Computed values

With r2SCAN, we obtain for rhombohedral BiAu₃Na₂RbP in #160 an enthalpy of formation of -0.44 eV atom⁻¹. Calculations on triclinic Ag₃AuZn in #1 with PET-MAD-S 1.6 (machine-learned potential) yield an enthalpy of formation of -0.05 eV atom⁻¹. Calculations on monoclinic VLiS₂ in #12 with LAK (remark: doubtful: it includes the strain energy of another functional's geometry) yield an enthalpy of formation of -1.32 eV atom⁻¹. Calculations on tetragonal AgY₂Mg in #99 with PET-OMat-S (machine-learned potential) yield an enthalpy of formation of -0.15 eV atom⁻¹.